Computed values

* a Si dangling bond (backed by two O and one Si) near the interface of SiO2 on Si(111), 1.4 Å into the amorphous SiO2 from interface 1: HISS (remark: one site in one model; the same calculation in HSE06 missed its lab check) ε(+1/0) − E_VBM, Si 0.80 eV
* gas-phase dissociative ionization e⁻ + ScMe → Sc + CH3⁺ + 2 e⁻: r2SCAN-D4//ωB97X-D3(BJ) (remark: not checked against measurements) 0 K thermochemical limit for the reaction 12.61 eV
* amorphous ternary oxide containing indium and gallium in a mole ratio of 1 to 1, O atom (bonded to 2 In and 1 Ga; 2.41 Å from the defect) at an O vacancy holding one H (charge +1; as H on metal; the missing O was bonded to 3 In; nearest metals In at 2.0 Å, In at 2.1 Å, In at 2.5 Å, Ga at 3.2 Å and In at 3.5 Å): LAK on r2SCAN geometries (remark: such values missed their lab check; a learned potential made the glass) ¹⁷O quadrupole coupling constant (C_Q) 5.57 MHz
* Al(CH3)2Cp adsorbed on Al-terminated γ-TiAl(110): r2SCAN+rVV10//rev-vdW-DF2 (remark: the same calculation in rev-vdW-DF2 missed its lab check on binding energies; some starts fell apart, so it may be short-lived; the slab's lower magnetic state isn't used) harmonic free energy of adsorption at 10 Pa and 200 °C 0.19 eV, harmonic free energy of adsorption at 10 Pa and 300 °C 0.50 eV, harmonic free energy of adsorption at 10 Pa and 400 °C 0.79 eV
* SiO2 on Si3N4, Si atom (bonded to 1 O at 1.59 Å and 3 N at 1.67 to 1.93 Å; 0.0 Å from the defect's centre; 1.9 Å into the amorphous Si3N4 from the interface) at a Si dangling bond (backed by two N and one O) (charge +1; 1.9 Å into the amorphous Si3N4 from the interface) in a stack: PBEsol ΔSCF on HSE06 geometries (remark: atoms' shifts narrowly missed their lab check; one small model of the interface; the frozen core made Si's shifts 12% too large in test molecules) Si 2p chemical shift relative to the same atom in the absence of the defect 1.36 eV, Si 2p core-level shift in the initial-state approximation, with respect to the same atom in the absence of the defect 1.57 eV, final-state (screening) contribution to the Si 2p binding energy shift relative to the same atom in the defect-free structure -0.21 eV
* iridium (Fm-3m), uniaxial strain ⊥ (111), zero transverse strain: RPBE tensile Cauchy stress σ at a strain of 1.2% 7.49 GPa, tensile Cauchy stress σ at a strain of 3% 17.2 GPa, tensile Cauchy stress σ at a strain of 6% 29.8 GPa
* gas-phase dissociative electron attachment e⁻ + ZnEt2(NHMe2) → ZnEt(NHMe2)⁻ (as loosely held pieces) + C2H5: B2GP-PLYP-D3(BJ)//ωB97X-D3(BJ) (remark: not checked against measurements) 0 K thermochemical limit for the reaction 2.24 eV
* thermal ALD of Rh on Rh(211) from [RhCl(CO)2]2, then O3, then H2, doses: 10 Pa for 2 s then 100 Pa for 10 s then 100 Pa for 10 s, with 5 s purges: a mean-field microkinetic model on RPBE//rev-vdW-DF2 (worse than guessing on published processes) (remark: this model missed its lab check; every site acts as a step edge in the model; the model has no sink for the precursor's carbon, so any that stays limits growth; unlimited, CVD-like growth from an endless supply of gas; the outcome rests on a by-product's vapour pressure, which is very unsure) net Rh loading per cycle at T = 400 °C 25000 atoms/nm²
* Si dangling bond (three Si back-bonds) near the interface of SiO2 on Si0.75Ge0.25(001) coherently strained to Si, at a depth of 0.8 Å in the Si0.75Ge0.25 from interface 2: r2SCAN (remark: one site in one model; the same calculation in HSE06 failed its lab check on Si and SiC) 0/-1 CTL relative to the Si0.75Ge0.25 VBM 0.44 eV
* monoclinic (P21/c) ZrO2 with Sr on 3.12% of the cation sites and compensating vacancies on 1.56% of the O sites, clamped to the polar phase's (111) plane at +1% biaxial strain, in its own lowest orientation, one quasi-random Zr31SrO63 cell: HSE06 on r2SCAN+rVV10 geometries (remark: not checked against measurements) theoretical VBM–CBM gap (counting any defect levels) 5.12 eV
* amorphous phase of In-Ga-Zn-O with 4:2:3 cation stoichiometry, no defects: r2SCAN (remark: such values missed their lab check; a learned potential made the glass) per-sample mean magnitude of the ¹⁷O nuclear quadrupole coupling constant C_Q, averaged across 6 quenched samples 3.44 MHz, smallest site-averaged ¹⁷O C_Q magnitude among 6 quenched models 3.32 MHz, maximum over 6 quenched structures of the average absolute quadrupolar coupling C_Q for ¹⁷O 3.61 MHz, scatter (1σ) of the mean size of the quadrupole coupling C_Q of ¹⁷O (over 6 quenched samples) 0.12 MHz, mean size of the quadrupole coupling C_Q of ⁶⁷Zn (mean over 6 quenched samples) 21.5 MHz, mean size of the quadrupole coupling C_Q of ⁶⁷Zn (lowest of 6 quenched samples) 19.5 MHz
* the gas-phase ion-pair formation e⁻ + SH(NMe2) → S(NMe2)⁺ + H⁻ + e⁻: CCSD(T)//ωB97X-D3(BJ) (remark: not checked against measurements) 0 K thermochemical limit for the reaction 9.85 eV
* amorphous AlOF model, reaction Al* + 3 F* + 2 Zn(C2H5)2(g) → Al vacancy + AlF(C2H5)2(g) + 2 ZnF(C2H5)(g) at a top Al atom (originally bonded to 4 F and 2 O), on a reconstructed surface, cell area 1.39 nm²: r2SCAN+rVV10 (remark: this method missed its lab check on which materials etch; one site of one small amorphous model) overall reaction energy per atom removed 6.96 eV
* gaseous WCp2H, name: bis(cyclopentadienyl)hydridotungsten: binary-encounter-Bethe (BEB) theory on Hartree-Fock orbitals with an ωB97M-V threshold (remark: not checked against measurements; Hartree-Fock's electronic state may differ from DFT's) maximum total ionisation cross section by electron impact 28.1 Å², E(σ_max) for electron-impact ionization 70 eV
* amorphous InGaZnO4 of low density (5.24 g/cm³), Zn atom (bonded to 3 O and 1 H; to 4 O without the defect; 2.02 Å from the defect) at an O vacancy holding two H (charge +2; as one H on metal and a hydroxyl; the missing O was bonded to 2 Ga and 1 Zn; nearest metals Ga at 1.8 Å, Zn at 2.0 Å, Ga at 2.7 Å, Zn at 3.1 Å and Zn at 3.6 Å): LAK on r2SCAN geometries (remark: such values missed their lab check; a learned potential made the glass) zinc-67 quadrupolar coupling C_Q 40.5 MHz
* amorphous ternary oxide containing indium and zinc in a mole ratio of 1 to 1, In atom (bonded to 5 O; to 6 O without the defect; 2.73 Å from the defect) at an O vacancy (charge +2; the missing O was bonded to 3 In and 2 Zn; nearest metals In at 2.0 Å, In at 2.4 Å, Zn at 2.5 Å, Zn at 2.7 Å and In at 2.7 Å): HSE06 on r2SCAN geometries (remark: such values missed their lab check, which had only other elements; a learned potential made the glass) C_Q(¹¹⁵In) -226 MHz
* rhodium monotelluride (P63/mmc), (0001) single crystal, transport along [11-20], fully diffuse surface scattering (p = 0): r2SCAN + a Boltzmann size-effect model (remark: not checked against measurements; its bulk resistivity comes from a calculation that missed its lab check) 295 K resistivity of a square nanowire, 5 nm × 5 nm cross-section 57.2 micro-ohm cm, 295 K resistivity of a square nanowire, 10 nm × 10 nm cross-section 41.7 micro-ohm cm, 295 K resistivity of a square nanowire, 20 nm × 20 nm cross-section 34.4 micro-ohm cm
* reaction MoO2Br2* + SiH3* → MoO2Br* + SiH3Br* on the Si-terminated tetragonal MoSi2(112) surface: r2SCAN+rVV10//rev-vdW-DF2 (remark: this method puts whole depositions too far uphill; the surface itself rearranges) ΔE_rxn (species adsorbed separately) 0.04 eV
* transition state of the gas-phase reaction HfCp2Cl2 + HOSiH2OSiH2OH → Hf(OSiH2OSiH2OH)Cp2Cl + HCl, singlet path; second reactant: a molecular model of a pair of neighbouring silanols; surface modeled: silica: ωB97X-D3(BJ) H-Cl distance (forming bond) 1.80 Å, Mayer bond order between the bond-forming H and Cl atoms 0.30
* amorphous In-Ga-Zn oxide (In:Ga:Zn = 5:1:6), O atom (bonded to 3 In and 1 Zn; 3.21 Å from the defect) at an O vacancy holding one H (charge +1; as H on metal; the missing O was bonded to 1 In, 1 Ga and 2 Zn; nearest metals Zn at 1.9 Å, In at 2.0 Å, Ga at 2.9 Å, Zn at 3.5 Å and Zn at 3.6 Å): HSE06 on r2SCAN geometries (remark: such values missed their lab check; a learned potential made the glass; includes a lasting rearrangement of the glass; the sign means little, as η is near 1) ¹⁷O quadrupole coupling constant (C_Q) -2.44 MHz
* fault with slip vector ½ × 1/6[11-2] on (111) in a random fcc Ag0.75Pd0.25 alloy, no solute redistribution: RPBE on r2SCAN geometries (remark: not checked against measurements) γ_GSF 106 mJ/m²
* isolated neutral Na–Xe atom pair, lowest electronic state identified: scalar-relativistic r2SCAN energy of the highest occupied orbital at an internuclear distance of 0.2 Å -2.93 eV, energy of the highest occupied orbital at an internuclear distance of 0.25 Å -3.72 eV, energy of the highest occupied orbital at an internuclear distance of 0.3 Å -4.11 eV, energy of the highest occupied orbital at an internuclear distance of 0.4 Å -1.81 eV, energy of the highest occupied orbital at an internuclear distance of 0.45 Å -1.98 eV, energy of the highest occupied orbital at an internuclear distance of 0.5 Å -2.84 eV
* Sn substituting for one Al atom in the top layer of Al/Rh-terminated RhAl(110): rev-vdW-DF2 (remark: this method missed its lab check on pure metals) formation energy of substitutional Sn on the Al site (relative to bulk solid α-Sn and Al) -0.03 eV, energy change on moving the impurity to this site from an equivalent site 4.3 Å below the surface -2.15 eV
* an O vacancy in amorphous In-Ga-Zn oxide (In:Ga:Zn = 2:3:1), 174-atom sample no. 7, Fermi level at the conduction band minimum, against ½O2: HSE06 (relaxed in HSE06) (remark: a learned potential made the glass; not checked against measurements) formation energy of the energetically most favourable site, charge +2 2.12 eV, formation energy of the energetically most favourable site, charge 0 2.54 eV